Calculations on AlBi₂Tl (space group I-42d) with r2SCAN+SOC yield a N(E) within ~0.2 eV of EF of 0.135 states/eV per atom.

With DD-r2SCANH, we obtain for CdS (space group P4₂/mnm) a theoretical direct gap Eg,dir of 2.882 eV. When CdS (P63mc) is measured, the band gap is 2.42 eV (bulk).

With rev-vdW-DF2, we obtain for Ga₂TaV (space group Amm2) a frequency of the lowest Γ-point optical mode (negative values denote imaginary frequencies) of 57.90 cm⁻¹.

With B3LYP, we obtain for InN₆Sc₅ (space group P2/m) a V/N of 11.8 Å³/atom.

With DFT (r2SCAN), we obtain for CdCl₆In₂Pb (space group R3) a V/N of 30.8 Å³/atom.

Calculations on Cu₂Ge₃O₈ (space group C2/m) with DFT (r2SCAN) (remark: not the ground state) yield an electron band mass of 3.83 m0.

With hybrid DFT (HSE06), we obtain for Fe₅Ga₂Ni (space group I4/mmm) (remark: without LO-TO splitting) a highest phonon wavenumber at q = 0 (without LO–TO splitting) of 285 cm⁻¹.

With hybrid DFT (HSE06), we obtain for CoNiTa (space group Imma) a N(E) within ~0.4 eV of EF of 0.535 states/eV per atom, an isotropic shear modulus μ (Hill approximation) of 113.7 GPa, a modulus of elasticity (Hill average) of 297.0 GPa, a highest Γ-point phonon frequency of the simulation cell of 415.8 cm⁻¹, a Poisson's ratio (Hill) of 0.306 and a speed of sound (longitudinal, polycrystalline) of 5.537 km/s.

With PET-OMat-S (machine-learned potential), we obtain for chalcopyrite CuInS₂ an average κL at 300 K of 7.344 W/mK, a κph(300 K) perpendicular to the c axis of 7.240 W/mK, a c-axis lattice thermal conductivity at 300 K of 7.553 W/mK and an average lattice thermal conductivity of the isotopically pure crystal at 300 K of 7.368 W/mK. As measured, it has a thermal conductivity of 0.037 W/(cm K) (chalcopyrite).

With B1WC, we obtain for α-AgAlO₂ a theoretical direct gap Eg,dir of 4.229 eV.

Calculations on Au₂BaSeSiTe₃ (space group P1) (+1.6% uniaxial strain along [100], other dimensions held) with DFT (r2SCAN) yield a frequency of the lowest Γ-point optical mode (negative values denote imaginary frequencies) of 18.88 cm⁻¹.

Calculations on As₄CdMgSi₂ (space group I-4) with HLE16 yield an electron band mass of 0.12 m0.